ZnGePAs(11-20) surface (space group R3m, rhombohedral), 8.0 Å film
functional: optB86b-vdW
theoretical smallest direct gap: 0.478 eV

Ge7C (space group C2/m, monoclinic), neutral V_Ge (site 1 of 5), 32-atom cell, C-rich
functional: DFT (LDA)
remark: doubtful: it includes the strain energy of another functional's geometry
formation energy: 2.5 eV